r²SCAN with HSE06 band edges predicts that Mn on Mg's site in MgGa4O7 [C2/c] has a zero-phonon line for hole capture in charge state 0 of 2.73 eV, a Franck-Condon shift d_FC for capture of a hole by a center of charge 0 of 1.08 eV, a ⟨ħω⟩ (h⁺ capture, initial q = 0) of 68 meV, a HR factor S, lower limit (h⁺ capture, charge state 0) of 15.8, a classical barrier ΔE_b for non-radiative hole capture in the 0 charge state of 0.63 eV and a PL band maximum ħω_max for radiative capture of a VBM hole in charge state 0 of 1.65 eV.
DFT (r2SCAN) predicts that hexagonal Zr3Ru3Ge2Si (11-21) [P-62m, #189] (top layer 2 Ge, then 2 Zr and, on the other side, top layer RuSi, then Zr) has a mean surface energy γ of 1.90 J/m2 and an isotropic part of the mean tensile surface stress of 1.5 N/m.
DFT (r2SCAN) gives hexagonal intermetallic YPdSn (11-21) [P-62m, #189] (top layer 2 Pd, then 2 Y) a WF of 3.57 eV.
hybrid DFT (HSE06) gives As migration by the interstitial mechanism in GeO2 [P3121] (α-quartz, charge +3) a migration barrier along [0 1 0] of 0.92 eV.
DFT (r2SCAN) gives the (11-1) surface of SrHfGe2O7 [C2] (ending in O over O, Ge (out of GeO) and Sr and, on the other side, ending in O (out of GeO) over GeO) a mean surface energy γ of 1.40 J/m2 and an isotropic part of the mean tensile surface stress of 3.0 N/m.
r²SCAN with HSE06 band edges gives Li_Ca in monoclinic CaGe4O9 [C2, #5] a no. of unpaired e⁻ (charge +2) of 1, a no. of unpaired e⁻ (charge +1) of 0.00, a no. of unpaired e⁻ (charge 0) of 1 and a no. of unpaired e⁻ (charge -1) of 0.00.
hybrid DFT (HSE06) gives 2H delafossite AgInO2 (11-20) (top layer AgInO2, then AgInO2, from the bulk band edges) a CBM depth below vacuum of 4.13 eV.
DFT (r2SCAN) predicts that the (10-10) surface of Mg4CdS5 [P3m1] (ending in Mg5S5 over Mg3Cd2S5, from the bulk band edges) has an ionization potential (IP) of 6.26 eV.
DFT (r2SCAN) predicts that trigonal Na2BaMg(PO4)2 (10-10) [P-3, #147] (top layer O, then NaPO, from the bulk band edges) has an ionization potential (IP) of 7.26 eV.
r²SCAN with HSE06 band edges predicts that N on O's site in MgSO4 [Cmcm] (site 8g at 0.23 0.46 0.25, in the growth that favours it most) (remark: further charges may be stable) has a defect formation energy ΔH_D,q (q = 0, E_F = E_V) of 3.40 eV and a defect formation energy ΔH_D,q (q = -1, E_F = E_V) of 6.48 eV.
PBE0 gives Ga on Hf's site next to Si on Hf's site in HfZrO4 [Pc] (an ordered alloy) (remark: some electrons of Ga_Hf–Si_Hf(-3) may be the host's own) a transition level ε(3-/-) measured from the VBM of 5.52 eV.
hybrid DFT (HSE06) gives a randomly mixed alloy of Al0.75Sc0.25F3 [R-3c, #167] a computed energy band gap of 9.12 eV.
DFT (r2SCAN) predicts that the (101) facet of orthorhombic La3NbO7 (lanthanum niobium oxide) [Cmcm, #63] (top layer a half layer of O, then O and O) has a scalar surface stress ½ Tr f (positive if tensile) of 0.9 N/m.
hybrid DFT (HSE06) predicts that monoclinic PaTiCl6 (protactinium titanium chloride) [C2/m, #12] has a computed monolayer band gap of 2.32 eV.
r²SCAN with HSE06 band edges predicts that In_S in tetragonal In2S3 (indium sulfide) [I41/amd, #141] (Wyckoff position 16h (0, 0.01, 0.08)) (remark: further charges may be stable) has a transition level ε(2+/3+) measured from the VBM of 1.72 eV, a transition level ε(2+/3+) measured down from the CBM of 0.15 eV, a transition level ε(+/2+) measured from the VBM of 1.80 eV, a transition level ε(+/2+) measured down from the CBM of 0.07 eV, a transition level ε(0/+) measured from the VBM of 1.85 eV and a transition level ε(0/+) measured down from the CBM of 0.02 eV.
r²SCAN+rVV10 with HSE06 band edges predicts that F_Se in monoclinic Mg2CdSe3 (magnesium cadmium selenide) [Cc, #9] (4a site (0.37, 0.09, 0.12), most favorable growth conditions for the defect) (remark: further charges may be stable) has a defect formation energy ΔH_D,q (q = +1, E_F = E_V) of -0.24 eV and a defect formation energy ΔH_D,q (q = -1, E_F = E_V) of 3.94 eV.